Task: estimate the DFT-r2SCAN result for Na2AgO2 (Immm).
Answer: largest atomic moment 0.37 μB, magnetisation 0.00 T and lead of parallel spins over the best other order -15 meV per magnetic atom

Task: estimate the DFT-r2SCAN result for Ca6BiO8 (Fm-3m) (remark: the magnetic order is undecided).
Answer: largest atomic moment 0.05 μB, magnetisation 0.02 T, size of the spin polarisation at Fermi level 32 % and lead of parallel spins over the best other order 1 meV per magnetic atom

Task: estimate the r2SCAN+rVV10 result for Ni4Pd (Immm).
Answer: largest atomic moment 0.86 μB, magnetisation 0.69 T, size of the spin polarisation at Fermi level 77 % and lead of parallel spins over the best other order 26 meV per magnetic atom

Q: What does DFT-PBEsol give for FeCoAl4 (P4/mmm) (remark: the magnetic order is undecided)?
A: The largest atomic moment is 0.37 μB, the magnetisation is 0.05 T, the size of the spin polarisation at Fermi level is 71 % and the lead of parallel spins over the best other order is 0.0 meV per magnetic atom.

Task: estimate the DFT-r2SCAN result for Mg2CoPd (Fm-3m).
Answer: largest atomic moment 1.70 μB, magnetisation 0.00 T, size of the spin polarisation at Fermi level 0.00 % and lead of parallel spins over the best other order -92 meV per magnetic atom

Task: estimate the r2SCAN+U result for Fe4In2O9 (R-3c).
Answer: largest atomic moment 4.05 μB, magnetisation 0.00 T and lead of parallel spins over the best other order -197 meV per magnetic atom

Task: estimate the r2SCAN+U+rVV10 result for Mn2F5 (C2/c).
Answer: largest atomic moment 4.16 μB, magnetisation 0.00 T and lead of parallel spins over the best other order -6 meV per magnetic atom

Task: estimate the rev-vdW-DF2 result for CuNb2Br2F12 (P-1).
Answer: largest atomic moment 0.56 μB, magnetisation 0.00 T and lead of parallel spins over the best other order -21 meV per magnetic atom

Q: What does r2SCAN+U give for LiWO3 (Cc) (remark: the magnetic order is undecided)?
A: The largest atomic moment is 0.48 μB, the magnetisation is 0.23 T, the size of the spin polarisation at Fermi level is 100 % and the lead of parallel spins over the best other order is 1 meV per magnetic atom.

Q: What does DFT-r2SCAN give for ScTiFe3Si (P63mc)?
A: The largest atomic moment is 2.18 μB, the magnetisation is 0.59 T and the size of the spin polarisation at Fermi level is 29 %.

Q: What does DFT-r2SCAN give for Ti9Mo3Al4 (Pmm2)?
A: The largest atomic moment is 1.15 μB, the magnetisation is 0.00 T, the size of the spin polarisation at Fermi level is 0.00 % and the lead of parallel spins over the best other order is -13 meV per magnetic atom.

Q: What does r2SCAN+U give for FeSc3O6 (R3)?
A: The largest atomic moment is 3.95 μB, the magnetisation is 0.00 T and the lead of parallel spins over the best other order is -74 meV per magnetic atom.

Task: estimate the DFT-r2SCAN result for CaCrAs (P4/nmm).
Answer: largest atomic moment 3.62 μB, magnetisation 0.00 T, size of the spin polarisation at Fermi level 0.00 % and lead of parallel spins over the best other order -535 meV per magnetic atom

Q: What does r2SCAN+U give for CsSrFe3O6 (P21)?
A: The largest atomic moment is 3.69 μB, the magnetisation is 0.00 T and the lead of parallel spins over the best other order is -311 meV per magnetic atom.

Q: What does DFT-r2SCAN give for BaSrCrRuO6 (F-43m)?
A: The largest atomic moment is 2.19 μB, the magnetisation is 0.00 T and the lead of parallel spins over the best other order is -300 meV per magnetic atom.

Task: estimate the DFT-r2SCAN result for LaCuO3 (Pm-3m).
Answer: largest atomic moment 0.67 μB, magnetisation 0.00 T and lead of parallel spins over the best other order -52 meV per magnetic atom